Calculated properties

1. HfO2 (Pca2_1, #29), complex formed by F substituting for O and Mg substituting for Hf: r2SCAN (remark: the host may rearrange around F_O–Mg_Hf(+2); a lower state of F_O–Mg_Hf(+2) may be missing; the host may rearrange around Mg_Hf(+1)) E_b (energy released on pairing) for F_O⁺¹ + Mg_Hf⁺¹ → (F_O-Mg_Hf)⁺² 0.41 eV